Calculated properties

r2SCAN+rVV10 run on α-cristobalite SiO2(101) with 4.9 single Si-OH groups per nm², reaction O-SiMe2(NMe2)* + H2O + H2O → O-SiMe2(OH)* + HNMe2 + H2O (co-reactant's ligand exchange; following O-H* + SiMe2(NMe2)2 → O-SiMe2(NMe2)* + HNMe2; the grafted Si is bonded to one O of the surface), surface cell area 1.63 nm² finished: product-state bond length of the newly formed Si–O bond = 1.66 Å
r2SCAN+rVV10 run on amorphous Si3N4 film surface with NH2 and NH site densities of 4.3 and 4.3 nm⁻², respectively, reaction NH2* + iPrOH → OiPr* + NH3 (iPrOH = isopropanol), 1.16 nm² surface unit cell (remark: its edge-sharing tetrahedra may be unusually reactive; one patch of a glass that a learned potential made; the slab has a lower form) finished: bond distance of the new Si-O bond in the final state = 1.63 Å
r2SCAN+rVV10 run on hydroxylated monoclinic HfO2(-111), with 2.3 terminal OH and 2.3 bridging OH per nm², reaction O-H* + Si2Cl6 → O-Si(SiCl3)Cl2* + HCl (first ligand exchange; SiCl3 = trichlorosilyl), 1.31 nm² cell finished: product-state bond length of the newly formed Si–O bond = 1.76 Å